compound  system  theory  remark  result
Mo at the grain boundary of a Σ3 (112)[1-10] symmetric tilt bicrystal of fcc Rh  substituting for Rh, 2.83 solute atoms per nm²  r2SCAN + Landauer transport  this method missed its lab check on pure metals' clean boundaries; the solute hardly binds there; the solute's site lies off the boundary plane; may not be converged  RA_doped − RA_clean 0.074 fΩ m²; specific resistance 0.441 fΩ m²; ⟨R⟩, average electron reflection probability 50.5 %; G/A (Landauer) 1.144 ×10¹⁵ S/m²
Al at the Σ3 (112)[1-10] coherent twin boundary in bcc W  substituting for W, 8.13 solute atoms per nm²  PBEsol + SOC + Landauer transport  the same calculation in r2SCAN missed its lab check on pure metals' clean boundaries; may not be converged  RA_doped − RA_clean 0.69 fΩ m²; specific resistance 1.87 fΩ m²; ⟨R⟩, average electron reflection probability 59.4 %; G/A (Landauer) 0.3171 ×10¹⁵ S/m²
interstitial O atom at the boundary between fcc Ir grains meeting on (1 -4 1)/(-11 -4 5), asymmetric Σ27, 35.4°  site ranked 64 of 123 from the most stable by a learned potential, 1.06 solute atoms per nm²  PBEsol + SOC + Landauer transport  the same calculation in r2SCAN missed its lab check on pure metals' clean boundaries  RA_doped − RA_clean 0.117 fΩ m²; specific resistance 0.766 fΩ m²; mean probability of electron backscattering into the (1 -4 1) grain for incidence from that grain 59.8 %; mean probability of electron backscattering into the (-11 -4 5) grain for incidence from that grain 59.5 %; G/A (Landauer) 0.7790 ×10¹⁵ S/m²
intergranular Al in hcp Ru (Σ7 (0001) twist boundary)  substituting for Ru, 0.75 solute atoms per nm²  PBEsol + Landauer transport  the same calculation in r2SCAN missed its lab check on pure metals' clean boundaries; may not be converged  RA_doped − RA_clean 0.046 fΩ m²; specific resistance 0.671 fΩ m²; ⟨R⟩, average electron reflection probability 53.0 %; G/A (Landauer) 0.7886 ×10¹⁵ S/m²